the aqueous equilibrium [RuO2F(OH)(H2O)] + HF ⇌ [RuO2F2(H2O)2] was studied in r2SCAN-D4/SMD//B3LYP-D4 with 12 explicit outer waters (remark: not checked against measurements, and ωB97M-V/SMD's mean absolute error on binding constants is 1.8 log units), where its logarithm of the equilibrium constant (log_10 K) at 25 °C equals -1.6. Within PBE0-D3(BJ)/SMD//B3LYP-D4 with no outer waters, [NbO(OH)4(H2O)]⁻ + C2H4O2 = [NbO(C2H3O2)(OH)3(H2O)]⁻ + H2O (aqueous) (ligand, in any protonation state: acetate) (remark: not checked against measurements, and ωB97M-V/SMD's mean absolute error on binding constants is 8.1 log units) is found to have a logarithm of the equilibrium constant (log_10 K) at 25 °C of 5.8. Within r2SCAN-D4/SMD//B3LYP-D4 with no outer waters, the reaction [Hf(OH)4(H2O)2] + C4H6O6 ⇌ [Hf(C4H3O6)(OH)(H2O)3] + 2 H2O in aqueous solution (ligand, in any protonation state: L-tartrate) (remark: not checked against measurements, and ωB97M-V/SMD's mean absolute error on binding constants is 8.1 log units) is found to have a logarithm of the equilibrium constant (log_10 K) at 25 °C of 10.0. the solution equilibrium [MoO4]^2- + C3H4O4 <=> [MoO3(C3H2O4)(H2O)]^2- with water as the solvent (ligand, in any protonation state: malonate) was studied in ωB97M-V/SMD//B3LYP-D4 with no outer waters (remark: not checked against measurements, and ωB97M-V/SMD's mean absolute error on binding constants is 8.1 log units), where its logarithm of the equilibrium constant (log_10 K) at 25 °C equals 4.9 and its standard Gibbs free energy change for the reaction at 25 °C equals -27.8 kJ/mol.